Computed values

GGA-PBEsol run on Au₂GaSb₂ [Cmc2₁, No. 36] (remark: without LO-TO splitting) finished: maximum zone-center phonon frequency (no LO-TO splitting) = 204 cm⁻¹
r²SCAN run on NpAu₂Ge₂ [I4/mmm, No. 139] (remark: not the ground state) finished: V/N = 20 Å³ per atom
vdW-DF-cx run on Cu₄Cd₂Ge₂SeSTe₆ [Cm, No. 8], +3% isotropic strain within the (001) plane finished: calculated bandgap energy = 0.0 eV
SOGGA run on Ag2HgSnSe4 [Pmn21] finished: calculated bandgap energy = 0.0 eV
GGA-PBEsol run on MgCdB4 [Pmmm] finished: V/N = 10 Å³ per atom
r²SCAN run on Zr₂IrCo₃ [R3̄m, No. 166] finished: D(E) averaged from about 0.2 eV below to about 0.2 eV above E_F = 1.136 states/eV per atom
r2SCAN+D3(BJ)-ATM run on C₁₂H₄I₄Te₂S₄ [P1̄, No. 2] finished: formation enthalpy = 0.2 eV atom⁻¹
optB88-vdW run on Hf₂PtS₆ [C2/m, No. 12], at a pressure of 6 GPa (remark: doubtful) finished: harmonic mean of the directional hole effective masses = 0.868 m_0
HSE run on CdHg₃MgSe₅ [Imm2, No. 44], at a pressure of 1.5 GPa finished: reflectance at 589 nm = 23.49 %, refractive index at 589 nm = 2.802, refractive index at 193 nm = 2.298, absorption index k at 193 nm = 1.508
HISS run on Cu₂CdPbS₃Te [Cm, No. 8] finished: V/N = 24 Å³ per atom
DFT-LDA run on C7H3F2As [P21/m], at 2 GPa finished: harmonic mean of the directional hole effective masses = 2.228 m_0
PBEsol+D3(BJ) run on SrCaMgPAs [Cmc2₁, No. 36] (remark: doubtful: it includes the strain energy of another functional's geometry) finished: formation enthalpy = -1.2 eV atom⁻¹
r²SCAN run on WMo₄Al₃ [I4/mcm, No. 140] finished: D(E) averaged from about 0.4 eV below to about 0.4 eV above E_F = 0.536 states/eV per atom
OFR2 run on Sr₃Cu₂Zn₂As₄ [P3̄m1, No. 164] finished: D(E) averaged from about 0.4 eV below to about 0.4 eV above E_F = 0.065 states/eV per atom
DFT-LDA run on PdPbS₄ [P2/m, No. 10] finished: formation enthalpy = -0.4 eV atom⁻¹
PET-OMat-S (machine-learned potential) run on CoCu8 [I4/mmm] finished: lowest ω_opt(Γ) (< 0 if imaginary) = 145.9 cm⁻¹